Calculated properties

Cl-terminated Si(110), reaction H(g) + Cl* → HCl(g) (abstraction by a radical) at a surface Si atom, 1.25 nm² cell
functional: r2SCAN+rVV10
remark: not checked against measurements; includes the strain of a crowded layer
pre-reaction adsorption energy, negative when bound: -0.07 eV
reaction energy with both reactants and products at infinite separation: -0.92 eV
reaction energy from separated reactants to adsorbed products, before desorption: -1.15 eV
energy of desorption of the gaseous product: 0.23 eV

hydroxylated α-cristobalite SiO2(101) surface with a single-silanol density of 4.9 OH/nm², etch step (*CH2)(*O)2SiF + H(g) → (*O)2SiHF + *CH2• (H• breaking the Si-C back bond, from the Si side; CH2 in place of one of the site's O neighbours), 1.63 nm² cell
functional: ωB97M-V//r2SCAN+rVV10 with a CCSD(T) cluster correction
remark: not checked against measurements
binding energy of the reactant on the surface before reaction (negative if bound): 0.01 eV
product energy with respect to the separated reactants: 0.41 eV

clean Si0.5Ge0.5(001)-2×1, reaction PH3(g) → PH2* + H* (dissociative adsorption) at the two atoms of one dimer (bare Si and bare Si), 2.46 nm² cell
functional: r2SCAN+rVV10
remark: not checked against measurements; one random arrangement of the alloy
pre-reaction adsorption energy, negative when bound: -1.37 eV
E_rxn (product vs. separated reactants): -2.32 eV